formula & system & functional & remark & result \\
\hline
N_3≡Sb configuration, Sb substituting for the dangling-bond Si, near the interface of Si3N4 on the polar Al0.25Ga0.75N faces & interface 2 between Al0.25Ga0.75N (N face, (000-1)) and amorphous Si3N4, 5.1 Å into the Si3N4 & r2SCAN & one site in one model; its depth differs with its charge; the same calculation in HSE06 missed its lab check & energy of the 0/-1 transition level relative to the valence-band edge of Al0.25Ga0.75N 2.29 eV \\
near-interface V_Al, SiO2 on the polar faces of Al0.25Ga0.75N & depth 3.1 Å into Al0.25Ga0.75N from interface 1 (metal-face Al0.25Ga0.75N(0001)/SiO2 interface), bonded to 4 N & TASK & one site in one model; includes a wider rearrangement of the stack; not converged with the cell's size; the same calculation in HSE06 missed its lab check & energy of the -2/-3 transition level relative to the valence-band edge of Al0.25Ga0.75N 1.64 eV \\
nitrogen on the oxygen site near the Al2O3/Al0.25Ga0.75N(0001) interface & 1.0 Å from interface 1 into the amorphous Al2O3 layer, Ga-polar Al0.25Ga0.75N(0001) in contact with a-Al2O3, site with 2 Al, 1 Ga nearest neighbours & HSE06 & one site in one model; the glass itself may hold the carrier; a nearby site is lower; a lower state of another sort isn't counted; includes a wider rearrangement of the stack; not converged with the cell's size; this method missed its lab check & energy of the +4/+3 transition level relative to the valence-band edge of Al0.25Ga0.75N 0.46 eV; EC − Et (+4/+3, Al0.25Ga0.75N) 3.26 eV; thermodynamic transition level ε(+4/+3) relative to the valence band maximum of amorphous Al2O3 0.77 eV; depth of the (+4/+3) defect level below the conduction band edge of amorphous Al2O3 4.67 eV; energy of the +3/+2 transition level relative to the valence-band edge of Al0.25Ga0.75N 0.66 eV; EC − Et (+3/+2, Al0.25Ga0.75N) 3.05 eV \\